DFT results

* tetragonal rubidium monouranate(100) surface [I4/mmm], slab thickness = 8.7 Å: HSE calculated band gap E$_{g}$ 3.3 eV
* MgTa2N4 [Cmcm], neutral N vacancy (next to 4 Ta), 42-atom cell: r²SCAN mean radial shift ⟨Δr⟩ of the defect's first neighbours (negative if inward) 0.110 angstrom, maximum host-atom displacement 0.112 angstrom